With DFT-r2SCAN, we obtain for the (111) surface of NaTl-type LiZn (Fd-3m, cubic) (10.7 Å film) a computed band gap of 0.00 eV.